Calculated properties

[PBEsol] AlN8Sc6Y (Fm-3m) (remark: doubtful: it includes the strain energy of another functional's geometry): energy of mixing ΔE_mix (reference states: Sc3AlN4 and YSc3N4, both in space group Pm-3m) = -24.27 meV atom⁻¹